Calculations on orthorhombic Nb3B4 (niobium boride) (space group Immm) (under biaxial strain of +1% in the (100) plane) with PET-OMat-S (machine-learned potential) yield an E_strained − E_unstrained of 3.383 meV/atom and a mean in-plane stress (negative in compression) of 5.069 GPa.

Calculations on Pb5SSe4 (space group C2/m) (+2% biaxial strain in the (001) plane) with DFT (PBEsol) yield an E_strained − E_unstrained of 6.757 meV/atom and a mean in-plane stress (negative in compression) of 1.913 GPa.

Calculations on orthorhombic Ca2SnO4 (calcium tin oxide) (space group Pbam) (+3% biaxial (001) strain at constant perpendicular cell length) with rigid-ion Morse (force field) yield an E_strained − E_unstrained of 20.32 meV/atom and a mean in-plane stress (negative in compression) of 7.499 GPa.

With rigid-ion Morse (force field), we obtain for kyanite (Al2SiO5) (under biaxial strain of -1% in the (001) plane) (remark: doubtful: a label or description may not fit the structure that was computed) an E_strained − E_unstrained of 2.026 meV/atom and a mean in-plane stress (negative in compression) of -3.634 GPa.

Calculations on Mn4GaGe3 (space group R3) (+2.4% biaxial strain in the (10-10) plane) with MACE-MPA-0 (machine-learned potential) yield an E_strained − E_unstrained of 10.10 meV/atom and a mean in-plane stress (negative in compression) of 4.709 GPa.

Calculations on rhombohedral Cd7HgS7Se (space group R3m) ([0001] axis strained uniaxially by -1%) with Stillinger-Weber (force field) yield an E_strained − E_unstrained of 0.829 meV/atom and a uniaxial stress (tension positive) of -1.050 GPa.

Calculations on BaCu2O2 (space group I41/amd) (-1.5% biaxial strain in the (110) plane) with PET-OMAD-S (machine-learned potential) yield an E_strained − E_unstrained of 2.600 meV/atom and a mean in-plane stress (negative in compression) of -1.725 GPa.

With DFT (r2SCAN), we obtain for Hf2TiPd4P4 (space group Pm) (-2.25% uniaxial strain along [001]) an E_strained − E_unstrained of 5.787 meV/atom and a uniaxial stress (tension positive) of -5.117 GPa.

With r²SCAN0, we obtain for monoclinic Mg2Ge2P3As (space group Pm) ([001] axis strained uniaxially by -1%) an E_strained − E_unstrained of 0.605 meV/atom and a uniaxial stress (tension positive) of -0.872 GPa.

Calculations on trigonal HgMg2S2Te (space group P3m1) ([0001] axis strained uniaxially by -0.5%) with DFT (r2SCAN) yield an E_strained − E_unstrained of 0.138 meV/atom and a uniaxial stress (tension positive) of -0.309 GPa.

With MACE-MPA-0 (machine-learned potential), we obtain for MoNi7 (space group Fm-3m) (-1.5% biaxial strain in the (001) plane) an E_strained − E_unstrained of 4.218 meV/atom and a mean in-plane stress (negative in compression) of -4.139 GPa.

Calculations on orthorhombic CsLaCdTe3 (cesium lanthanum cadmium telluride) (space group Cmcm) ([100] axis strained uniaxially by +0.75%) with PET-OMat-S (machine-learned potential) yield an E_strained − E_unstrained of 0.258 meV/atom and a uniaxial stress (tension positive) of 0.262 GPa.